Simulation summary

1. the gas-phase protolysis Sc(CH3O)2Br + CH3OH → Sc(CH3O)3 + HBr: ωB97X-D3(BJ) ΔS of reaction at 1 bar and 298 K -4.9 J/(mol K), ΔZPE_rxn -14.0 kJ mol⁻¹
2. vapor-phase ligand metathesis of Hf(CH3)2F2 with Al(CH3)3 giving Hf(CH3)3F and Al(CH3)2F: ωB97X-D3(BJ) ΔS of reaction at 1 bar and 298 K 20.6 J/(mol K), ΔZPE_rxn -3.0 kJ mol⁻¹
3. gas-phase protolysis Pt(MeCp)(CH3)3 + CH3C(O)OH → Pt(CH3C(O)O)(MeCp)(CH3)2 + CH4: ωB97X-D3(BJ) ΔS of reaction at 1 bar and 298 K -44.3 J/(mol K), ΔZPE_rxn -3.6 kJ mol⁻¹
4. the gas-phase protolysis SnCl4 + PH3 → Sn(PH2)Cl3 + HCl: ωB97X-D3(BJ) ΔS of reaction at 1 bar and 298 K 18.0 J/(mol K), ΔZPE_rxn -2.2 kJ mol⁻¹
5. gas-phase reaction MoH2(O)Cl2 + H2 → MoH3(O)Cl + HCl: ωB97X-D3(BJ) ΔS of reaction at 1 bar and 298 K 25.6 J/(mol K), ΔZPE_rxn 6.5 kJ mol⁻¹
6. gas-phase reaction ZrCl3I + HI → ZrCl2I2 + HCl: ωB97X-D3(BJ) ΔS of reaction at 1 bar and 298 K -1.9 J/(mol K), ΔZPE_rxn 2.2 kJ mol⁻¹
7. gas-phase reaction CoCl2 + CH3CH(CH3)OH → Co(CH3CH(CH3)O)Cl + HCl: ωB97X-D3(BJ) ΔS of reaction at 1 bar and 298 K -6.0 J/(mol K), ΔZPE_rxn -11.6 kJ mol⁻¹
8. gas-phase ligand exchange MoHCp(CO)3 + SiH2Cl2 → MoCpCl(CO)3 + SiH3Cl: ωB97X-D3(BJ) ΔS of reaction at 1 bar and 298 K -6.2 J/(mol K), ΔZPE_rxn -0.5 kJ mol⁻¹
9. the gas-phase reaction In(Me-amd) + H2O → In(OH) + HMe-amd, Me-amd: N,N'-dimethylacetamidinato: PBE0-D3(BJ) (remark: not checked against measurements) reaction entropy ΔSr (298 K, 1 bar) 20 J/(mol K)
10. gas-phase oxidative addition TaHCp2 + CH3OH → TaH2(CH3O)Cp2: ωB97X-D3(BJ) (remark: the path may end in a higher isomer of the product) ΔS of reaction at 1 bar and 298 K -179.7 J/(mol K), ΔZPE_rxn 4.4 kJ mol⁻¹
11. gas-phase reaction LaCp2(NiPr2) → LaCp2 + NiPr2: PBE0-D3(BJ) (remark: not checked against measurements) reaction entropy ΔSr (298 K, 1 bar) 215 J/(mol K)
12. the gas-phase oxidative addition Pt(CH3)2 + GeH4 → PtH(GeH3)(CH3)2: ωB97X-D3(BJ) (remark: a species has a lower, rearranged form; the bond is only partly broken in the product) ΔS of reaction at 1 bar and 298 K -128.7 J/(mol K), ΔZPE_rxn 7.3 kJ mol⁻¹
13. gas-phase abstraction Rh(MeCp)(chd) + O → Rh(cyclo[C(CH2)CHCHCHCH])(chd) + OH, chd: 1,3-cyclohexadiene: ωB97X-D3(BJ) ΔS of reaction at 1 bar and 298 K 24.8 J/(mol K), ΔZPE_rxn -14.3 kJ mol⁻¹
14. vapor-phase ligand metathesis of WCl5 with GeH4 giving WHCl4 and GeH3Cl: ωB97X-D3(BJ) ΔS of reaction at 1 bar and 298 K 35.7 J/(mol K), ΔZPE_rxn 4.4 kJ mol⁻¹
15. gas-phase oxygen transfer IrCp + N2O → IrOCp + N2: ωB97X-D3(BJ) ΔS of reaction at 1 bar and 298 K -39.9 J/(mol K), ΔZPE_rxn 0.5 kJ mol⁻¹
16. gas-phase proton-transfer ligand exchange between MoO2Br2 and CH3C(O)OH forming MoO2(CH3C(O)O)Br + HBr: ωB97X-D3(BJ) ΔS of reaction at 1 bar and 298 K -24.0 J/(mol K), ΔZPE_rxn -13.0 kJ mol⁻¹
17. vapor-phase ligand metathesis of VCl4 with BH3 giving VHCl3 and BH2Cl: ωB97X-D3(BJ) ΔS of reaction at 1 bar and 298 K 42.7 J/(mol K), ΔZPE_rxn -0.7 kJ mol⁻¹
18. gas-phase abstraction pathway from Ga(CH3)3 + CF3 to Ga(CH2)(CH3)2 + CHF3: ωB97X-D3(BJ) ΔS of reaction at 1 bar and 298 K 2.2 J/(mol K), ΔZPE_rxn 1.6 kJ mol⁻¹
19. gas-phase ligand exchange Ru(acac)2(CO)2 + AlH3 → RuH(acac)(CO)2 + AlH2(acac), acac: acetylacetonate: ωB97X-D3(BJ) ΔS of reaction at 1 bar and 298 K 37.2 J/(mol K), ΔZPE_rxn 9.6 kJ mol⁻¹
20. gas-phase reaction ZrCl3F + HF → ZrCl2F2 + HCl: ωB97X-D3(BJ) ΔS of reaction at 1 bar and 298 K 6.7 J/(mol K), ΔZPE_rxn -4.5 kJ mol⁻¹
21. the gas-phase ligand exchange Al(CH3)2Cl + BCl3 → Al(CH3)Cl2 + BCl2CH3: ωB97X-D3(BJ) ΔS of reaction at 1 bar and 298 K 6.0 J/(mol K), ΔZPE_rxn 4.5 kJ mol⁻¹
22. the gas-phase ligand exchange Rh(CH3)F5 + Al(CH3)3 → Rh(CH3)2F4 + Al(CH3)2F: ωB97X-D3(BJ) (remark: a species has a lower, rearranged form; a species is a high-lying quartet, not what would really form) ΔS of reaction at 1 bar and 298 K -15.4 J/(mol K), ΔZPE_rxn 8.1 kJ mol⁻¹
23. gas-phase reaction Ru(OH)F4 + H2O → Ru(OH)2F3 + HF: ωB97X-D3(BJ) ΔS of reaction at 1 bar and 298 K -30.2 J/(mol K), ΔZPE_rxn 5.4 kJ mol⁻¹
24. gas-phase reaction Mn(iPr-amd)2 + HF → MnF(iPr-amd) + HiPr-amd, iPr-amd: N,N'-diisopropylacetamidinato: PBE0-D3(BJ) (remark: not checked against measurements) reaction entropy ΔSr (298 K, 1 bar) 53 J/(mol K)
25. gas-phase reaction TaBr3F2 + HF → TaBr2F3 + HBr: ωB97X-D3(BJ) ΔS of reaction at 1 bar and 298 K 15.4 J/(mol K), ΔZPE_rxn -4.7 kJ mol⁻¹
26. gas-phase protolysis Ni(CH2CHCH2)Cp + CH3C(O)OH → Ni(CH3C(O)O)Cp + CH3CHCH2: ωB97X-D3(BJ) ΔS of reaction at 1 bar and 298 K 38.6 J/(mol K), ΔZPE_rxn -5.7 kJ mol⁻¹
27. the gas-phase protolysis Si(CH3)3(N(CH3)2) + CH3C(O)OH → Si(CH3)2(N(CH3)2)(OC(CH3)(O)) + CH4: ωB97X-D3(BJ) ΔS of reaction at 1 bar and 298 K -35.5 J/(mol K), ΔZPE_rxn -2.0 kJ mol⁻¹
28. oxidative addition reaction Ir(CH2CHCH2)(CO)3 + NH3 → IrH(CH2CHCH2)(NH2)(CO)3 in the gas phase: ωB97X-D3(BJ) ΔS of reaction at 1 bar and 298 K -132.4 J/(mol K), ΔZPE_rxn 2.3 kJ mol⁻¹
29. gas-phase protolysis Pt(MeCp)(CH3)3 + CH3CH2OH → Pt(CH3CH2O)(MeCp)(CH3)2 + CH4: ωB97X-D3(BJ) ΔS of reaction at 1 bar and 298 K -42.4 J/(mol K), ΔZPE_rxn -3.3 kJ mol⁻¹
30. gas-phase reaction WF6 + CH3CH2OH → W(CH3CH2O)F5 + HF: ωB97X-D3(BJ) ΔS of reaction at 1 bar and 298 K 4.3 J/(mol K), ΔZPE_rxn -6.1 kJ mol⁻¹
31. gas-phase oxidative addition Rh(EtCp) + Cl2 → Rh(EtCp)Cl2: ωB97X-D3(BJ) ΔS of reaction at 1 bar and 298 K -167.2 J/(mol K), ΔZPE_rxn 9.9 kJ mol⁻¹
32. gas-phase protolysis Ru(C2H5)Cp(CO)2 + PH3 → Ru(PH2)Cp(CO)2 + C2H6: ωB97X-D3(BJ) ΔS of reaction at 1 bar and 298 K 6.8 J/(mol K), ΔZPE_rxn 8.6 kJ mol⁻¹